{"formula": "Al2TeO6", "sg": "P42/mnm", "case": "ion: Cu, by: interstitial, directions: 1", "xc": "a learned potential (on structures that it relaxed and DFT didn't)", "ML-potential diffusion barrier for interstitial copper along the most favourable path [eV]": 1.25}
{"formula": "NaBaScWO6", "sg": "F-43m", "case": "ion: Cu, by: interstitial, directions: 1", "xc": "a learned potential (on structures that it relaxed and DFT didn't)", "ML-potential diffusion barrier for interstitial copper along the most favourable path [eV]": 2.60}
{"formula": "TiV2O4(OH)2", "sg": "Pnma", "case": "ion: Cu, by: interstitial, directions: 1", "xc": "a learned potential (on structures that it relaxed and DFT didn't)", "ML-potential diffusion barrier for interstitial copper along the most favourable path [eV]": 0.98}